First-principles data

Formula, Space group, Functional, Result
K3Ce3NpS8, R-3m, r²SCAN+rVV10, site moments (Ce) 0.97 μB; site moments (Np) 3.00 μB
AmAgZnP2, P3m1, DFT-r2SCAN, site moments (Am) 6.07 μB; site moments (Ag) -0.06 μB
Tl4MnI7, P2_1/m, r²SCAN+U+rVV10, site moments (Mn) 4.52 μB
BaAmO3, Imma, DFT-r2SCAN, site moments (Am) 4.60 μB
NaCaNpCl6, P-31c, r²SCAN+U, site moments (Np) 3.70 μB
V5Cr4Au, P4/mmm, DFT-r2SCAN, site moments (Au) 0.10 μB
Co4GaS8, F-43m, DFT-r2SCAN, site moments (Co) 0.12 μB
RbKUBr6, P-31c, r²SCAN+U, site moments (U) 1.96 μB
MgFe3Rh4, Pmmm, DFT-r2SCAN, site moments (Mg) -0.05 μB
Rb3GdF6, C2, DFT-r2SCAN, site moments (Gd) 6.84 μB
TaCrPt2, P4/mmm, DFT-r2SCAN, site moments (Ta) -0.40 μB; site moments (Cr) 2.65 μB; site moments (Pt) 0.06 μB
Ce6TiSi2S14, P3, DFT-r2SCAN, site moments (Ti) 1.08 μB
LaNi4Ag, P-6m2, DFT-r2SCAN, site moments (La) -0.07 μB
NaTlNiF6, P-31c, r²SCAN+U, site moments (Ni) 1.75 μB; site moments (F) 0.03 μB
Sc3Fe7Co2, R-3m, DFT-r2SCAN, site moments (Co) 1.86 μB
CsIn2PuBr6, P1, r²SCAN+U, site moments (Pu) 4.81 μB
CsCr(SO4)2, P-3, r²SCAN+U, site moments (Cr) 2.45 μB
Ag2CuF4, Cmmm, r²SCAN+U, site moments (Cu) 0.76 μB
BaBe2CoF8, C2/m, r²SCAN+U, site moments (Co) 2.63 μB
Gd2Rh2Cd, Immm, DFT-r2SCAN, site moments (Gd) 7.11 μB; site moments (Rh) -0.09 μB
Rb3CeBi2S6, C2/m, r²SCAN+rVV10, site moments (Ce) 1.00 μB
Cr2GeSe4, Pnma, DFT-r2SCAN, site moments (Ge) -0.07 μB
Na2BaPuBr8, P2/m, r²SCAN+rVV10, site moments (Pu) 4.03 μB
CoRh2Zn, Fm-3m, DFT-r2SCAN, site moments (Co) 2.44 μB; site moments (Rh) 0.76 μB
Ni4Rh4Zn, I4/mmm, DFT-r2SCAN, site moments (Ni) 0.88 μB; site moments (Rh) 0.95 μB
Mn2Fe4Ga2C, P4/mmm, DFT-r2SCAN, site moments (Mn) 2.96 μB; site moments (Ga) -0.14 μB; site moments (C) -0.22 μB
NiRh2Pd, P4/mmm, DFT-r2SCAN, site moments (Ni) 1.09 μB; site moments (Rh) 0.98 μB; site moments (Pd) 0.42 μB
YZr2Co9, R3m, DFT-r2SCAN, site moments (Y) -0.26 μB
Li3Cr2PuS6, C2/m, DFT-r2SCAN, site moments (Cr) 2.88 μB; site moments (Pu) 4.63 μB
CeNiUO6, P-31c, r²SCAN+U, site moments (Ce) 0.05 μB; site moments (Ni) 1.67 μB; site moments (O) 0.04 μB
MnGaCr2Te6, R3, r²SCAN+rVV10, site moments (Mn) 4.02 μB; site moments (Ga) 0.08 μB
VMnIr6, P4/mmm, DFT-r2SCAN, site moments (V) 0.41 μB; site moments (Mn) 3.50 μB